DFT results

| compound | symmetry | theory | remark | formation enthalpy [eV/atom] |
|---|---|---|---|---|
| silver copper gallium sulfide (AgCu2GaS4) | Pmn21, No. 31 | r2SCAN+SOC | doubtful: it includes the strain energy of another functional's geometry | -0.4 |
| Nb-Ta-Ni-Al compound NbTa2NiAl8 | Fmmm, No. 69 | SOGGA | doubtful: it includes the strain energy of another functional's geometry | -0.2 |